Task: estimate the AM05 result for Al-site Na in L12 Pt3Al (substitution level 1/8).
Answer: DOS within ~0.4 eV of EF 0.647 states/eV per atom

Task: estimate the PBEsol result for a neutral H interstitial in Mg14GaSn (space group No. 38) (32-atom simulation cell).
Answer: DOS within ~0.4 eV of EF 0.383 states/eV per atom